Computed values

Compound	Symmetry	Case	Theory	Remark	Result
orthorhombic BaAu₂SiSe₄	I222, #23	at 300 K	r²SCAN+rVV10	-	lattice thermal conductivity 1.1 W/m·K; phonon thermal conductivity of the isotopically pure crystal 1.1 W/m·K; lattice thermal conductivity κ_L for 100 nm grains 0.86 W/m·K; lattice contribution to the thermal diffusivity 0.74 mm²/s; volumetric heat capacity at constant volume 1.45 MJ/(m³ K); heat-capacity-weighted anharmonic linewidth-to-frequency ratio in percent 3.0
double perovskite NaLa₂IrO₆	-	at 300 K	DFT-r2SCAN	-	lattice thermal conductivity 3.1 W/m·K; phonon thermal conductivity of the isotopically pure crystal 3.1 W/m·K; lattice thermal conductivity κ_L for 100 nm grains 2.2 W/m·K; lattice contribution to the thermal diffusivity 1.2 mm²/s; volumetric heat capacity at constant volume 2.53 MJ/(m³ K); heat-capacity-weighted anharmonic linewidth-to-frequency ratio in percent 2.7
CaVO2	R-3m	at 600 K	r²SCAN+U	-	lattice thermal conductivity (κ_l) along [100] 14 W/m·K; lattice thermal conductivity along the b axis 14 W/m·K; c-axis lattice thermal conductivity 12 W/m·K
monoclinic LuNbO₄	P2/c, #13	at 600 K	DFT-r2SCAN	-	lattice thermal conductivity 3.1 W/m·K; phonon thermal conductivity of the isotopically pure crystal 3.1 W/m·K; lattice thermal conductivity κ_L for 100 nm grains 2.7 W/m·K; lattice contribution to the thermal diffusivity 0.97 mm²/s; volumetric heat capacity at constant volume 3.24 MJ/(m³ K); heat-capacity-weighted anharmonic linewidth-to-frequency ratio in percent 5.1
monoclinic Ba₈V₇O₂₂	C2/m, #12	at 600 K	r²SCAN+U	-	lattice thermal conductivity (κ_l) along [100] 1.0 W/m·K; lattice thermal conductivity along the b axis 1.1 W/m·K; c-axis lattice thermal conductivity 0.92 W/m·K
tetragonal CuFeSe₂	P-42m, #111	at 300 K	DFT-r2SCAN	-	lattice thermal conductivity (κ_l) along [100] 3.5 W/m·K; lattice thermal conductivity along the b axis 3.5 W/m·K; c-axis lattice thermal conductivity 2.3 W/m·K
hexagonal CrMoS₄	P-6m2, #187	at 300 K	r²SCAN+rVV10	-	lattice thermal conductivity (κ_l) along [100] 79 W/m·K; lattice thermal conductivity along the b axis 79 W/m·K; c-axis lattice thermal conductivity 2.2 W/m·K
Ba2SrS3	P-3m1	at 600 K	r²SCAN+rVV10	-	lattice thermal conductivity (κ_l) along [100] 2.4 W/m·K; lattice thermal conductivity along the b axis 2.4 W/m·K; c-axis lattice thermal conductivity 2.5 W/m·K
monoclinic NiTaO₄	P2/c, #13	at 600 K	r²SCAN+U	-	lattice thermal conductivity 3.8 W/m·K; phonon thermal conductivity of the isotopically pure crystal 3.8 W/m·K; lattice thermal conductivity κ_L for 100 nm grains 3.1 W/m·K; lattice contribution to the thermal diffusivity 1.0 mm²/s; volumetric heat capacity at constant volume 3.68 MJ/(m³ K); heat-capacity-weighted anharmonic linewidth-to-frequency ratio in percent 4.2
La3(TeO6)(BO3)	P63	at 600 K	DFT-r2SCAN	-	lattice thermal conductivity 1.5 W/m·K; phonon thermal conductivity of the isotopically pure crystal 1.6 W/m·K; lattice thermal conductivity κ_L for 100 nm grains 1.3 W/m·K; lattice contribution to the thermal diffusivity 0.57 mm²/s; volumetric heat capacity at constant volume 2.68 MJ/(m³ K); heat-capacity-weighted anharmonic linewidth-to-frequency ratio in percent 4.3
rhombohedral Mn₃TiS₆	R3, #146	at 300 K	DFT-r2SCAN	metallic, and in good metals electrons carry most of the heat; the lattice part leaves out scattering by electrons, so may be too high	lattice thermal conductivity 3.0 W/m·K; phonon thermal conductivity of the isotopically pure crystal 3.0 W/m·K; lattice thermal conductivity κ_L for 100 nm grains 2.3 W/m·K; lattice contribution to the thermal diffusivity 1.5 mm²/s; volumetric heat capacity at constant volume 2.08 MJ/(m³ K); heat-capacity-weighted anharmonic linewidth-to-frequency ratio in percent 2.9
hexagonal SrGaSbO	P6₃mc, #186	at 300 K	DFT-r2SCAN	-	lattice thermal conductivity (κ_l) along [100] 8.6 W/m·K; lattice thermal conductivity along the b axis 8.6 W/m·K; c-axis lattice thermal conductivity 3.1 W/m·K
trigonal Ba₃CrNb₂O₉	P-3m1, #164	at 300 K	r²SCAN+U	metallic, and in good metals electrons carry most of the heat; the lattice part leaves out scattering by electrons, so may be too high	lattice thermal conductivity (κ_l) along [100] 9.5 W/m·K; lattice thermal conductivity along the b axis 9.5 W/m·K; c-axis lattice thermal conductivity 9.6 W/m·K
half-Heusler ZrNiSn	F-43m, #216	at 600 K	DFT-r2SCAN	-	lattice thermal conductivity 8.9 W/m·K; phonon thermal conductivity of the isotopically pure crystal 9.3 W/m·K; lattice thermal conductivity κ_L for 100 nm grains 6.7 W/m·K; lattice contribution to the thermal diffusivity 4.1 mm²/s; volumetric heat capacity at constant volume 2.14 MJ/(m³ K); heat-capacity-weighted anharmonic linewidth-to-frequency ratio in percent 1.2
Al3Te3I	Pnma	at 300 K	r²SCAN+rVV10	-	lattice thermal conductivity 2.4 W/m·K; phonon thermal conductivity of the isotopically pure crystal 2.5 W/m·K; lattice thermal conductivity κ_L for 100 nm grains 1.8 W/m·K; lattice contribution to the thermal diffusivity 2.1 mm²/s; volumetric heat capacity at constant volume 1.16 MJ/(m³ K); heat-capacity-weighted anharmonic linewidth-to-frequency ratio in percent 0.91
rhombohedral Na₄La₃CeS₈	R-3m, #166	at 300 K	r²SCAN+rVV10	-	lattice thermal conductivity (κ_l) along [100] 4.1 W/m·K; lattice thermal conductivity along the b axis 4.1 W/m·K; c-axis lattice thermal conductivity 2.2 W/m·K
trigonal Mg₂ZnAs₂	P3m1, #156	at 300 K	DFT-r2SCAN	-	lattice thermal conductivity 1.8 W/m·K; phonon thermal conductivity of the isotopically pure crystal 1.8 W/m·K; lattice thermal conductivity κ_L for 100 nm grains 1.5 W/m·K; lattice contribution to the thermal diffusivity 0.92 mm²/s; volumetric heat capacity at constant volume 1.94 MJ/(m³ K); heat-capacity-weighted anharmonic linewidth-to-frequency ratio in percent 4.1
monoclinic AuGeP	C2, #5	at 600 K	DFT-r2SCAN	-	lattice thermal conductivity (κ_l) along [100] 9.3 W/m·K; lattice thermal conductivity along the b axis 14 W/m·K; c-axis lattice thermal conductivity 14 W/m·K
monoclinic CaGeSiO₅	C2/c, #15	at 300 K	DFT-r2SCAN	-	lattice thermal conductivity (κ_l) along [100] 6.6 W/m·K; lattice thermal conductivity along the b axis 7.1 W/m·K; c-axis lattice thermal conductivity 6.5 W/m·K
orthorhombic BaSrSiO₄	P2₁2₁2₁, #19	at 300 K	DFT-r2SCAN	-	lattice thermal conductivity 1.6 W/m·K; phonon thermal conductivity of the isotopically pure crystal 1.6 W/m·K; lattice thermal conductivity κ_L for 100 nm grains 1.4 W/m·K; lattice contribution to the thermal diffusivity 0.76 mm²/s; volumetric heat capacity at constant volume 2.12 MJ/(m³ K); heat-capacity-weighted anharmonic linewidth-to-frequency ratio in percent 2.9
monoclinic CuScTe₂	C2/m, #12	at 300 K	r²SCAN+rVV10	-	lattice thermal conductivity 2.3 W/m·K; phonon thermal conductivity of the isotopically pure crystal 2.3 W/m·K; lattice thermal conductivity κ_L for 100 nm grains 1.6 W/m·K; lattice contribution to the thermal diffusivity 1.4 mm²/s; volumetric heat capacity at constant volume 1.60 MJ/(m³ K); heat-capacity-weighted anharmonic linewidth-to-frequency ratio in percent 2.8
monoclinic MnSc₂CrO₆	P2₁/c, #14	at 300 K	r²SCAN+U	-	lattice thermal conductivity (κ_l) along [100] 7.7 W/m·K; lattice thermal conductivity along the b axis 9.6 W/m·K; c-axis lattice thermal conductivity 5.8 W/m·K
tetragonal Cu₄SiP₈	I4₁/a, #88	at 300 K	DFT-r2SCAN	-	lattice thermal conductivity (κ_l) along [100] 0.91 W/m·K; lattice thermal conductivity along the b axis 0.91 W/m·K; c-axis lattice thermal conductivity 1.6 W/m·K
SrGa2Se2S2	Cccm	at 600 K	r²SCAN+rVV10	-	lattice thermal conductivity (κ_l) along [100] 2.4 W/m·K; lattice thermal conductivity along the b axis 1.2 W/m·K; c-axis lattice thermal conductivity 1.2 W/m·K